DFT results

When the (0001) surface of D019 Ti3Sn (space group P63/mmc) (9.5 Å film) is calculated with AM05, the WF is 3.90 eV.
When a (100) slab of LaRu2Si2 (space group I4/mmm) (thickness t = 4.2 Å) is calculated with DFT-PBEsol, the WF is 4.19 eV.
When a (010) slab of marcasite FeTe2 (space group Pnnm) (thickness t = 12.3 Å) is calculated with DFT-r2SCAN (remark: doubtful), the WF is 4.84 eV.
When a (010) slab of SnGe (space group Imm2) (H-terminated 21.5 Å slab) is calculated with DFT-r2SCAN, the WF is 4.48 eV.
When the (110) surface of InLiO (space group P4/mmm) (6.2 Å film) is calculated with DFT (LDA), the WF is 4.11 eV.
We ran DFT-PBEsol on a (111) film of MnNi3 (about 8 Å thick, with Pd for the outermost Ni) and found that its WF is 5.20 eV.
When the (0001) surface of Ag3As (space group P63/mmc) (7.2 Å film) is calculated with DFT-PBE, the WF is 4.63 eV.
We ran DFT-PBE on a (001) slab of Ti3CN2 (space group Immm) (thickness t = 9.1 Å) and found that its WF is 3.03 eV.
We ran DFT-HSE06 on the point defect As_{Se} (next to 3 Zn) in a sheet of ZnBi2Se4 (x_As = 25%) (remark: doubtful) and found that its WF is 5.77 eV.
When a (110) slab of TiCo (space group Pm-3m) (thickness t = 10.4 Å) is calculated with DFT-PBEsol, the WF is 4.17 eV.
When an atomically thin sheet of C is calculated with DFT-PBE (remark: doubtful), the WF is 4.23 eV.
When a (100) slab of SrYCoO4 (space group I4mm) (thickness t = 9.2 Å) is calculated with r²SCAN+rVV10, the WF is 3.31 eV.
When the point defect Sb_{Ti} in a sheet of TiTe2 (x_Sb = 8.33%) is calculated with DFT (LDA), the WF is 5.00 eV.
When a (11-20) slab of HfZr3 (space group P-6m2) (thickness t = 4.8 Å) is calculated with DFT-PBEsol, the WF is 3.35 eV.
We ran DFT-PBE on a (010) slab of Hf3CoPd2Ge3 (space group Amm2) (thickness t = 11.8 Å) and found that its WF is 3.67 eV.
We ran DFT-PBEsol on the (100) surface of Fe3NiP2 (space group Pmn21) (3.5 Å film) and found that its WF is 4.68 eV.
We ran DFT-PBEsol on a (0001) slab of hcp Pb (space group P6_3/mmc) (thickness t = 11.7 Å) and found that its WF is 3.81 eV. Experimentally, Pb (Fm-3m) has a work function of 4.14 eV (photoelectric).
When the (100) surface of PtNiGeSi (space group Pmn21) (3.5 Å film) is calculated with DFT-PBE, the WF is 4.76 eV.
We ran DFT (LDA) on an atomically thin sheet of NbW3S4Se4 (space group R3m) (2L) (remark: doubtful) and found that its WF is 5.49 eV.
We ran DFT-PBEsol on a (10-10) slab of ZrTi2N3 (space group P-3m1) (thickness t = 10.7 Å) and found that its WF is 4.03 eV.
We ran DFT (LDA) on a (100) slab of ZrGeTe (space group P4/nmm) (thickness t = 11.6 Å) and found that its WF is 4.44 eV.
We ran DFT (LDA) on a (101) slab of Re2B (space group I4/mcm) (thickness t = 3.5 Å) and found that its WF is 4.84 eV.
We ran DFT (LDA) on a film with its surfaces parallel to the (110) planes of CeTe (approximately 8 Å thick, with Y on the outermost Ce sites) and found that its WF is 3.34 eV.
We ran LAK on the point defect Te_{As} in a sheet of WAsBr (at an equibiaxial in-plane strain of +2%, 1 of every 12 replaced) (remark: doubtful) and found that its WF is 4.90 eV.